Within PBE, the (110) surface of rock-salt SnSb [Fm-3m] (17.2 Å film) is found to have a work function of 4.4 eV.
A thin (001)-oriented layer of iron (thickness ~7 Å, Co replacing the outermost Fe atoms) was studied in PBE, where its net magnetization equals 2.3 μ_B/atom.